Computed values

With GGA-PBEsol, we obtain for InAl6N7 (space group No. 160) (uniaxial [0001] strain of +0.5%) (remark: without LO-TO splitting) a highest optical phonon frequency at Γ of 851 1/cm. Calculations on SrAgAsO4 (space group Cmcm) with optB88-vdW (remark: without LO-TO splitting) yield a highest optical phonon frequency at Γ of 741 1/cm. With PET-MAD-S 1.6 (machine-learned potential), we obtain for YZrCu2Ge2 (space group No. 187) (remark: without LO-TO splitting) a highest optical phonon frequency at Γ of 266 1/cm. Calculations on Ba2P (space group No. 225) with DFT-LDA (remark: without LO-TO splitting) yield a highest optical phonon frequency at Γ of 196 1/cm. With PET-OMAD-S (machine-learned potential), we obtain for SrLaAgSSe2 (space group No. 63) (remark: without LO-TO splitting) a highest optical phonon frequency at Γ of 223 1/cm. Calculations on ordered Si0.5Sn0.25Ge0.25 (space group No. 9) (uniaxial [001] strain of +2%) with SevenNet-0 (machine-learned potential) (remark: without LO-TO splitting) yield a highest optical phonon frequency at Γ of 421 1/cm. Calculations on Cu3Al3SeS5 (space group No. 157) with PET-OMat-S (machine-learned potential) (remark: without LO-TO splitting) yield a highest optical phonon frequency at Γ of 487 1/cm. Calculations on InGa2Sb3 (space group No. 119) with r²SCAN (remark: without LO-TO splitting) yield a highest optical phonon frequency at Γ of 216 1/cm. Calculations on Ag6TeSe6 (space group No. 166) with SevenNet-l3i5 (machine-learned potential) (remark: without LO-TO splitting) yield a highest optical phonon frequency at Γ of 182 1/cm. With GGA-PBEsol, we obtain for Sc2TiRh3 (space group No. 123) (remark: without LO-TO splitting) a highest optical phonon frequency at Γ of 295 1/cm. With SevenNet-l3i5 (machine-learned potential), we obtain for CaGaH5 (space group No. 4) ((001) in-plane biaxial strain of +1%) (remark: without LO-TO splitting) a highest optical phonon frequency at Γ of 2039 1/cm. With MEAM (force field), we obtain for beta-NiMn (uniaxial [111] strain of +4.5%) (remark: without LO-TO splitting) a highest optical phonon frequency at Γ of 318 1/cm.